{"compound": "Rb2W3O9(TeO3)", "space_group": "P31c", "method": "r2SCAN", "field gradient Vzz (W) [×10²¹ V/m²]": 15.6, "field gradient's asymmetry (W)": 0.44, "field gradient Vzz (Te) [×10²¹ V/m²]": -50.1, "field gradient's asymmetry (Te)": 0.00}